Computed values

BN, recoiling B atom, hexagonal BN structure, bonded to 3 N, 192-atom cell at 0 K, at r2SCAN+rVV10's lattice, kicked about 3° off [0001], 88° from pointing at a bonded neighbour, on a line that passes 0.2 Å from the N atom 3.2 Å ahead
functional: r²SCAN molecular dynamics
greatest kinetic energy of any other atom (after a recoil of 11.9 eV): 1.4 eV
greatest kinetic energy of any other atom (after a recoil of 14.3 eV): 1.5 eV
greatest kinetic energy of any other atom (after a recoil of 17.2 eV): 1.5 eV
greatest kinetic energy of any other atom (after a recoil of 20.6 eV): 1.8 eV
greatest kinetic energy of any other atom (after a recoil of 24.8 eV): 4.7 eV
greatest kinetic energy of any other atom (after a recoil of 29.7 eV): 8.9 eV

InP (F-43m), recoil event initiated on the phosphorus sublattice, 4-fold coordinated by In, 144 atoms in the cell, 0 K, knock-on direction ≈3° from [111] and 68° from an outward bond vector, In atom 4.4 Å ahead and 2.2 Å off that line
functional: r²SCAN molecular dynamics
greatest kinetic energy of any other atom (after a recoil of 6.91 eV): 1.9 eV
greatest kinetic energy of any other atom (after a recoil of 8.29 eV): 2.1 eV
greatest kinetic energy of any other atom (after a recoil of 9.09 eV): 0.5 eV
greatest kinetic energy of any other atom (after a recoil of 9.95 eV): 0.5 eV

WS2, recoiling W atom, 2H polytype, bonded to 6 S, 150-atom cell at 0 K, at r2SCAN+rVV10's lattice, kicked along [-1 0.52 0.48 0.11], 36° from pointing at a bonded neighbour, on a line that passes 0.9 Å from the W atom 3.0 Å ahead
functional: r²SCAN molecular dynamics
greatest kinetic energy of any other atom (after a recoil of 32.6 eV): 10.4 eV
greatest kinetic energy of any other atom (after a recoil of 35.7 eV): 11.8 eV

Sb2Te3, recoiling Te atom, tetradymite structure, bonded to 3 Sb, 140-atom cell at 0 K, at r2SCAN+rVV10's lattice, kicked about 3° off the line of one of its bonds, towards that neighbour, 3° from pointing at a bonded neighbour, 53° from the c axis, on a line that passes 0.2 Å from the Sb atom 3.0 Å ahead
functional: r²SCAN molecular dynamics
greatest kinetic energy of any other atom (after a recoil of 32.6 eV): 25.2 eV
greatest kinetic energy of any other atom (after a recoil of 35.7 eV): 27.9 eV